Simulation summary

Task: estimate the PBEsol at r2SCAN's lattice result for the H interstitial paired with substitutional Al on the Ga site in GaN (charge -1, Cs symmetry, local vibrational mode: the 3rd highest of 6).
Answer: harmonic wavenumber ν̃ 1223 cm^-1